{"compound": "the gas-phase ligand exchange Ni(CH2CHCH2)Cp + SiH(CH3)3 → NiHCp + Si(CH2CHCH2)(CH3)3", "method": "transition-state theory with Eckart tunneling on ωB97M-V//ωB97X-D3(BJ)", "remark": "not checked against measurements; part of the path wasn't followed, so the barrier may be higher; needs a change of spin, so may be far slower", "log10 k (k in cm³ molecule⁻¹ s⁻¹, 100 °C, singlet path, high-pressure limit)": -29.7, "log10 k (k in cm³ molecule⁻¹ s⁻¹, 200 °C, singlet path, high-pressure limit)": -26.7, "log10 k (k in cm³ molecule⁻¹ s⁻¹, 300 °C, singlet path, high-pressure limit)": -24.6, "log10 k (k in cm³ molecule⁻¹ s⁻¹, 400 °C, singlet path, high-pressure limit)": -23.2}
{"compound": "amorphous In-Zn-O with In:Zn = 2:1", "system": "Zn atom (bonded to 4 O; 3.67 Å from the defect) at two interstitial H from a split H2 (charge 0; as one H on metal and a hydroxyl; the metals nearest to either H are Zn at 1.6 Å, Zn at 2.4 Å, In at 2.5 Å, Zn at 2.6 Å and In at 2.7 Å)", "method": "r2SCAN", "remark": "such values missed their lab check; a learned potential made the glass; the sign means little, as η is near 1", "C_Q(⁶⁷Zn) [MHz]": -19.9, "asymmetry parameter η of the electric field gradient tensor": 0.98}
{"compound": "SiGe (F-43m) at 6.25% V occupancy of the Ge site (1.5×10²¹ V atoms per cm³)", "system": "ordered alloy, periodic dopants in charge state q = 0, undoped lattice parameters from r2SCAN, w/o SOC", "method": "r2SCAN", "remark": "not checked against measurements", "calculated band gap Eg of the undoped host [eV]": 0.774}
{"compound": "cubic yttrium(III) oxide", "space_group": "Ia-3", "system": "Ca-H pair (Ca_{Y}–H_{i}), charge-state-specific ground-state geometry", "method": "HSEsol", "remark": "the supercell may bias an open shell's anisotropy; not checked against measurements", "minimum dE_f/dε over defect orientations for biaxial tensile strain in the (001) plane, q = +1, EF at the VBM [meV/%]": -95, "(dE_f/dε_∥)_max over orientations, (001) biaxial strain, tension positive, q = +1, EF = E_VBM [meV/%]": 23, "strain sensitivity of the defect formation energy under [110] uniaxial tensile stress, signed minimum over orientations (q = +1, Fermi level at VBM) [meV/%]": -49, "max. dE_f/dε over orientations (uniaxial stress ∥ [110], tensile ε > 0, q = +1, EF = E_VBM) [meV/%]": 9}